First-principles data

compound & case & functional & remark & result \\
\hline
hexagonal boron nitride & magnesium dopant on a boron site, total spin moment of 1 μB in the 0 charge state and 0 μB in the -1 charge state & r2SCAN & it has rearranged away from the named sites; such values missed their lab check & energy released on relaxing charge state 0 from the equilibrium geometry of charge state -1 to its own 0.48 eV; Huang–Rhys factor on the q = 0 potential energy surface, starting from the q = -1 structure 13; effective phonon energy at charge 0, 0/-1 configuration coordinate 29 meV; energy released on relaxing charge state -1 from the equilibrium geometry of charge state 0 to its own 0.60 eV; Huang–Rhys factor on the q = -1 potential energy surface, starting from the q = 0 structure 18; effective phonon energy at charge -1, 0/-1 configuration coordinate 27 meV \\
cubic yttria & nickel dopant on an yttrium site, Y site with O coordination number 6 and average bond distance 2.28 Å, supercell moment 1 μB for charge 0, 2 μB for charge -1 & HISS & - & mass-weighted displacement ΔQ between charge states 0 and -1 2.91 amu^½ Å; maximum ionic displacement between the 0 and -1 charge states 0.27 Å \\
3-atom Nb cluster on the bare, p(2×2)-reconstructed Ge(100) surface with buckled dimers & best structure from the search, no reaction with the substrate & r2SCAN+rVV10 & this method missed its lab check; may include a change of the surface itself; an atom lies within the surface; the flat form isn't level & per-atom dissociation energy of the supported cluster into isolated adatoms 0.01 eV; E$_f$/atom, referenced to the bulk metal 1.04 eV; E$_b$ = (E$_{slab}$ + n E$_{atom}$ − E$_{cluster}$/slab)/n 5.72 eV \\
diffusion of the pair of substitutional Cl and a vacancy on Cu sites along the (101)[010] symmetric tilt grain boundary in θ-CuAl2 & - & RPBE & not checked against measurements; the defect's lowest form includes an antisite, and might come apart; a path might leave an antisite behind; a lower structure of the clean boundary exists; a lower path may exist & migration energy along [010] 2.13 eV; migration energy along [$\bar{1}$01] 2.13 eV; migration barrier along the easiest direction, referenced to bulk 0.96 eV; migration barrier in the easiest direction minus the bulk's, plus the segregation energy -0.22 eV \\